Within GGA-PBE, TiIrO₄ [Cmmm] is found to have a near-Fermi-level density of states (DOS, window half-width ≈ 0.2 eV) of 0.393 states/eV per atom.